First-principles data

r²SCAN predicts that Sc₅W₂C₇ (Cmmm) has a second-order elastic constant C11 of 433 GPa, a second-order elastic constant C12 of 105 GPa, a second-order elastic constant C13 of 66.4 GPa, a second-order elastic constant C22 of 345 GPa, a second-order elastic constant C23 of 91.1 GPa and a second-order elastic constant C33 of 355 GPa.
r²SCAN gives BaLa5Zn6 (Cmmm) a second-order elastic constant C11 of 80.0 GPa, a second-order elastic constant C12 of 17.7 GPa, a second-order elastic constant C13 of 32.1 GPa, a second-order elastic constant C22 of 79.6 GPa, a second-order elastic constant C23 of 32.1 GPa and a second-order elastic constant C33 of 65.0 GPa.
r²SCAN gives ilmenite-type lithium metaarsenate a second-order elastic constant C15 of -2.4 GPa.
r²SCAN predicts that SrRh₁₂Si₆ (R3̄m) has a second-order elastic constant C11 of 271 GPa, a second-order elastic constant C12 of 136 GPa, a second-order elastic constant C13 of 105 GPa, a second-order elastic constant C33 of 286 GPa, a second-order elastic constant C44 of 53.0 GPa and a second-order elastic constant C14 of -26.8 GPa.
r²SCAN gives NaAg₄F₅ (I4/m) a second-order elastic constant C11 of 115 GPa, a second-order elastic constant C12 of 69.2 GPa, a second-order elastic constant C13 of 43.4 GPa, a second-order elastic constant C33 of 77.2 GPa, a second-order elastic constant C44 of 8.0 GPa and a second-order elastic constant C66 of 13.2 GPa.
r²SCAN gives Ba2DyBiO6 (Fm-3m) a second-order elastic constant C11 of 263 GPa, a second-order elastic constant C12 of 65.1 GPa and a second-order elastic constant C44 of 65.3 GPa.
r²SCAN predicts that Ti₂ZnO (Cmcm) has a second-order elastic constant C11 of 268 GPa, a second-order elastic constant C12 of 93.2 GPa, a second-order elastic constant C13 of 84.2 GPa, a second-order elastic constant C22 of 254 GPa, a second-order elastic constant C23 of 102 GPa and a second-order elastic constant C33 of 358 GPa.
r²SCAN+rVV10 gives AgBSe₂ (P1̄) a second-order elastic constant C44 of 10.0 GPa, a second-order elastic constant C55 of 10.7 GPa, a second-order elastic constant C66 of 13.6 GPa, a second-order elastic constant C14 of -2.6 GPa, a second-order elastic constant C15 of -0.3 GPa and a second-order elastic constant C16 of 0.8 GPa.
r²SCAN+rVV10 gives ZnBeTe2 (Pmc21) a second-order elastic constant C11 of 100 GPa, a second-order elastic constant C12 of 37.3 GPa, a second-order elastic constant C13 of 25.0 GPa, a second-order elastic constant C22 of 104 GPa, a second-order elastic constant C23 of 26.3 GPa and a second-order elastic constant C33 of 123 GPa.
r²SCAN+rVV10 gives K₂SnSe₃ (P1̄) a second-order elastic constant C44 of 12.5 GPa, a second-order elastic constant C55 of 6.2 GPa, a second-order elastic constant C66 of 5.6 GPa, a second-order elastic constant C14 of 2.0 GPa, a second-order elastic constant C15 of -3.3 GPa and a second-order elastic constant C16 of -2.7 GPa.
r²SCAN gives TaV₂N (C2/m) a second-order elastic constant C44 of 93.0 GPa, a second-order elastic constant C55 of 110 GPa, a second-order elastic constant C66 of 112 GPa, a second-order elastic constant C15 of 24.5 GPa, a second-order elastic constant C25 of -26.3 GPa and a second-order elastic constant C35 of 8.4 GPa.
r²SCAN gives Zr6ZnAl (P4/mmm) a second-order elastic constant C11 of 149 GPa, a second-order elastic constant C12 of 73.8 GPa, a second-order elastic constant C13 of 74.3 GPa, a second-order elastic constant C33 of 148 GPa, a second-order elastic constant C44 of 66.9 GPa and a second-order elastic constant C66 of 67.6 GPa.
r²SCAN+rVV10 gives La₄PtTeSe₂ (P2/m) a second-order elastic constant C11 of 99.4 GPa, a second-order elastic constant C12 of 42.6 GPa, a second-order elastic constant C13 of 49.3 GPa, a second-order elastic constant C22 of 111 GPa, a second-order elastic constant C23 of 54.3 GPa and a second-order elastic constant C33 of 94.5 GPa.
r²SCAN gives Sc6P2S3 (C2/m) a second-order elastic constant C46 of 18.5 GPa.
r²SCAN predicts that tricalcium borate (Ca₃(BO₃)₂) (R3̄c) has a second-order elastic constant C11 of 228 GPa, a second-order elastic constant C12 of 126 GPa, a second-order elastic constant C13 of 42.2 GPa, a second-order elastic constant C33 of 105 GPa, a second-order elastic constant C44 of 24.1 GPa and a second-order elastic constant C14 of 7.3 GPa.
r²SCAN predicts that dicesium potassium ferricyanide (Cs₂KFe(CN)₆) (P2₁/c) has a second-order elastic constant C46 of -0.8 GPa.
r²SCAN+rVV10 gives C₁₄H₃₀N₈O₄Pt (P1̄) a second-order elastic constant C45 of -0.3 GPa, a second-order elastic constant C46 of -5.1 GPa and a second-order elastic constant C56 of -0.3 GPa.
r²SCAN gives Cu₄O(SeO₃)₃ (P1̄) a second-order elastic constant C45 of 5.6 GPa, a second-order elastic constant C46 of -2.2 GPa and a second-order elastic constant C56 of 0.9 GPa.
r²SCAN+rVV10 predicts that MnV2Te6 (C2/m) has a second-order elastic constant C11 of 43.9 GPa, a second-order elastic constant C12 of 27.2 GPa, a second-order elastic constant C13 of 23.0 GPa, a second-order elastic constant C22 of 77.7 GPa, a second-order elastic constant C23 of 17.8 GPa and a second-order elastic constant C33 of 73.2 GPa.
r²SCAN predicts that ScNbGe (P4/nmm) has a second-order elastic constant C11 of 151 GPa, a second-order elastic constant C12 of 141 GPa, a second-order elastic constant C13 of 65.2 GPa, a second-order elastic constant C33 of 235 GPa, a second-order elastic constant C44 of 65.9 GPa and a second-order elastic constant C66 of 113 GPa.
r²SCAN predicts that Sr₂InNbO₆ (P2₁/c) has a second-order elastic constant C44 of 86.5 GPa, a second-order elastic constant C55 of 80.7 GPa, a second-order elastic constant C66 of 77.5 GPa, a second-order elastic constant C15 of 0.8 GPa, a second-order elastic constant C25 of -3.1 GPa and a second-order elastic constant C35 of 3.8 GPa.
r²SCAN predicts that Sr₆RhPt (P3̄1c) has a second-order elastic constant C11 of 34.2 GPa, a second-order elastic constant C12 of 11.5 GPa, a second-order elastic constant C13 of 13.3 GPa, a second-order elastic constant C33 of 42.0 GPa, a second-order elastic constant C44 of 12.4 GPa and a second-order elastic constant C15 of -0.4 GPa.
r²SCAN gives Ba2Rh2In (C2/c) a second-order elastic constant C44 of 20.2 GPa, a second-order elastic constant C55 of 20.5 GPa, a second-order elastic constant C66 of 21.9 GPa, a second-order elastic constant C15 of -7.1 GPa, a second-order elastic constant C25 of -0.7 GPa and a second-order elastic constant C35 of -1.0 GPa.
r²SCAN gives Y₃NiAl₅ (P6̄2m) a second-order elastic constant C11 of 158 GPa, a second-order elastic constant C12 of 45.3 GPa, a second-order elastic constant C13 of 56.8 GPa, a second-order elastic constant C33 of 147 GPa and a second-order elastic constant C44 of 91.2 GPa.